First-principles data

When 2H-WS2 (space group P63/mmc) with Nb replacing 3.12% of the W atoms (5.7×10²⁰ cm⁻³) (bulk layered crystal, periodic array of neutral dopants, at the undoped r2SCAN+rVV10 lattice, site symmetry -6m2) is calculated with r2SCAN+rVV10 (remark: not checked against measurements), the mean Nb nearest-neighbour bond length is 2.447 Å, the shift of Nb away from its nominal lattice site is 0.00 Å and the mean NN distance d_NN of the replaced atom (undoped host) is 2.409 Å. When the etch step (*O)2SiF2 + HF(g) + H2O(g) → (*O)SiF3 + *OH + H2O(g) (HF breaking the Si-O back bond, with H2O as the proton's relay; once the site has reacted with 1 HF) on amorphous SiO2 surface with an OH density of 4.1 nm⁻² (at a site where one Si atom starts bonded to F at 1.57, F at 1.57, O at 1.61, O at 1.61 Å, 1.45 nm² cell) is calculated with transition-state theory on r2SCAN+rVV10 (remark: this method missed its lab check on barriers; one patch of a glass that a learned potential made; one site of one small amorphous model; the surface is metastable, as it has a lower form), the log10 of the kinetic constant in s⁻¹ for the adsorbed molecule passing over the barrier at 25 °C is -0.6, the log10 of the kinetic constant in s⁻¹ for the adsorbed molecule passing over the barrier at 250 °C is 4.5 and the log10 of the kinetic constant in s⁻¹ for the adsorbed molecule passing over the barrier at 600 °C is 7.2. When a vacancy of C next to a vacancy of Si in 4H-SiC [P63mc] (4H polytype, charge 0, spin 1, on the hexagonal site of Si and the quasi-cubic site of C, about Cs symmetry, nucleus: C with 4 Si at 1.88 to 1.90 Å, 2.98 Å from the atom with the most spin) is calculated with r2SCAN on HSE06 geometries (remark: the ground state is unsure), the net spin within the atom's Voronoi cell is 0.030 electrons. We ran HSE06 on r2SCAN+rVV10 geometries on an isolated slab with 6 metal-atom layers built from bulk P21/c HfO2 in the (001) orientation (with 2 × (O replaced by 2 F) on each face per 26 Å² cell) (remark: not checked against measurements; the k-mesh can miss a band edge) and found that its ionisation potential averaged over the two faces is 10.45 eV, its electron affinity averaged over both surfaces is 4.63 eV and its calculated E_g (counting any surface states) is 5.8 eV. When an added Mo atom in a-SiN:H (H content 20 at.%) (mean over cells' lowest sites) is calculated with DD-PBE0 on r2SCAN geometries (remark: not checked against measurements; the glass is a bond-switching model; the guest binds to a flaw of the glass in some cells; charge or spin leaves the guest in some cells), the (3+/4+) charge transition level above the VBM is 0.46 eV. We ran r2SCAN+rVV10 on the etch step *Si + *NH2 + HCl(g) → *Si-Cl + NH3(g) (HCl turning NH2 into NH3; once the site has reacted with 2 HCl) on adsorbate-free β-Si3N4(0001) (1.50 nm² cell) (remark: not checked against measurements; the surface is metastable, as it has a lower form) and found that its pre-reaction adsorption energy (negative = favorable) is -0.73 eV, its energy of the separated products relative to the separated reactants is -0.02 eV, its E(adsorbed products) − E(separated reactants) is -2.22 eV and its desorption energy of the gas-phase product is 2.20 eV. We ran r2SCAN ΔSCF on r2SCAN+rVV10 geometries on an F atom (bonded to Zr of the surface) of reacted hexafluorobutadiene (split into C4F4 (on O and Zr) and 2 × F (on Zr)) on pristine monoclinic ZrO2(-111) (coverage 0.75 per nm²) (remark: its lab check passed, but had no case like this; other products may be lower) and found that its F 1s XPS binding energy referred to the vacuum level of the surface before adsorption and calibrated to a single measured peak is 688.77 eV. We ran GGA-PBEsol on wurtzite AlN with Gd on 4.17% of the cation sites (stress-free, one quasi-random Al46Gd2N48 cell, single domain) (remark: not checked against measurements) and found that its piezoelectric tensor element e33 is 1.62 C/m2, its piezoelectric tensor element e31 is -0.64 C/m2, its piezoelectric tensor element e15 is -0.37 C/m2 and its thin-film piezoelectric stress constant e31,f (clamped) is -1.19 C/m2. We ran harmonic transition-state theory on optB88-vdW//rev-vdW-DF2 on the reaction Sc(cyclo[CCHCHCHCH])(Cp)* → Sc(Cp)* + cyclo[CCHCHCHCH]* on Al/Sc-terminated Al3Sc(111) (remark: the same calculation in rev-vdW-DF2 missed its lab check on barriers; DFT didn't follow the whole path) and found that its log10(k_1/s⁻¹), forward step, T = 200 °C is 1.7, its log10(k_1/s⁻¹), forward step, T = 300 °C is 3.7, its log10(k_1/s⁻¹), forward step, T = 400 °C is 5.0 and its 300 °C reverse rate constant per site at unit coverages, log10(k/s⁻¹) is 7.6. When H_i in a-Ga-Zn-O (Ga:Zn = 5:1) (charge -1, with H bonded to Ga at 1.60 Å, and 2.38 Å from the nearest O) is calculated with r²SCAN (remark: a learned potential made the glass; this method's wavenumbers just missed their lab check), the highest harmonic vibrational frequency of H is 1811 cm^-1 and the Bader charge on H is -0.49 e. When O_i in a-Ga-Zn-O (Ga:Zn = 1:5) (at a site where it rests at charge 0 as a peroxide ion, with O bonded to Zn at 1.93 Å, Zn at 2.08 Å, and O bonded to Zn at 1.94 Å, Zn at 1.98 Å, Fermi level at the conduction band minimum, against ½O2) is calculated with r²SCAN (remark: a learned potential made the glass; not checked against measurements, and a related check on crystals missed; one site in one model; includes a lasting rearrangement of the glass), the E_f (q = -2) is -1.30 eV. We ran ωB97M-V//r2SCAN+rVV10 on iPrOH adsorbed on bare Si(100), with buckled dimers (p(2×2)) (coverage 0.85 per nm², intact) (remark: the same calculation in r2SCAN+rVV10 missed its lab check) and found that its ΔE_ads (negative means binding) is -1.56 eV. When a freestanding 0.45 nm (110) film of W [Im-3m, cubic] (2 atomic layers) is calculated with PBEsol on rescaled r2SCAN geometries (remark: not checked against measurements), the energy ΔE above the bulk crystalline phase (T = 0 K) is 1.505 eV/atom and the energy relative to bulk, normalised to the nominal surface area (T = 0 K) is 3.42 J/m2. We ran r2SCAN+rVV10 on a free-standing (110) film of 10 cation layers cut from rock salt (Fm-3m) MgO (at +2% biaxial strain, bare) (remark: not checked against measurements) and found that its cation interlayer distance d_1,2, counted from the surface and averaged over the two sides of the slab is 1.248 Å, its cation interlayer distance d_2,3, counted from the surface and averaged over the two sides of the slab is 1.582 Å, its cation interlayer distance d_3,4, counted from the surface and averaged over the two sides of the slab is 1.425 Å, its cation interlayer distance d_4,5, counted from the surface and averaged over the two sides of the slab is 1.490 Å and its cation interlayer distance d_5,6, counted from the surface and averaged over the two sides of the slab is 1.453 Å. We ran rev-vdW-DF2 on r2SCAN+rVV10 geometries on single Fe atom on free-standing graphene with a six-atom vacancy (one ring removed) whose 6 edge atoms are substituted by N (remark: the same calculation in r2SCAN+rVV10 missed its lab check) and found that its E_bind at the most favourable binding site, free-atom reference, positive when bound is 4.36 eV and its ΔE_min (ref. adatom on pristine sheet) is -3.82 eV. When an In atom (neighbours O at 2.10, 2.12, 2.13 and 2.23 Å; H at 1.79 Å; nearest metal In at 3.27 Å; 1.79 Å from the defect) at an O vacancy holding one H (charge -1; as H on metal; the missing O was bonded to 2 In and 1 Ga; nearest metals In at 1.8 Å, In at 2.2 Å, Ga at 2.9 Å, Ga at 3.2 Å and Ga at 3.2 Å) in amorphous In-Ga oxide (In:Ga = 2:1) is calculated with HSE06 on r2SCAN geometries (remark: such values missed their lab check, which had only other elements; a learned potential made the glass; it may ionize in a larger cell; metals trap two of the electrons, and in HSE06 such forms are almost never as stable as charge +1), the ¹¹⁵In NQCC (C_Q) is -209 MHz and the asymmetry parameter of the nuclear quadrupole interaction is 0.61.